First-principles data

## amorphous Al2O3 on amorphous Si3N4, O atom (bonded to 1 Si at 1.67 Å and 2 Al at 1.80 to 2.25 Å; 0.4 Å into the amorphous Al2O3 from the interface) in a stack
HSE results
remark: one small model of the interface
IAO atomic charge of oxygen in the electronic ground state: -0.89 e

## SiO2 on the polar faces of Al0.25Ga0.75N, O atom (bonded to 2 Si at 1.62 to 1.63 Å with an angle of 127°; 6.1 Å into the amorphous SiO2 from the interface at the N face (000-1) of Al0.25Ga0.75N) in a stack
HSE results
remark: one small model of the interface
IAO atomic charge of oxygen in the electronic ground state: -0.94 e

## Si(001)–SiO2 interface, O atom (bonded to 1 H at 0.96 Å and 1 Si at 1.61 Å with an angle of 115°; 3.8 Å into the amorphous SiO2 from the interface) in a stack
HSE results
remark: one small model of the interface
IAO atomic charge of oxygen in the electronic ground state: -0.85 e

## Al2O3 on (0001)-oriented Al0.25Ga0.75N, O atom (bonded to 3 Al at 1.75 to 1.83 Å; 2.4 Å from the defect's centre; 1.3 Å into the amorphous Al2O3 from the interface at the N face (000-1) of Al0.25Ga0.75N) at an O vacancy (charge 0; 2.9 Å into the amorphous Al2O3 from the interface at the N face (000-1) of Al0.25Ga0.75N) in a stack
HSE results
remark: one small model of the interface; the glass has partly ordered
IAO atomic charge of oxygen in the electronic ground state: -0.90 e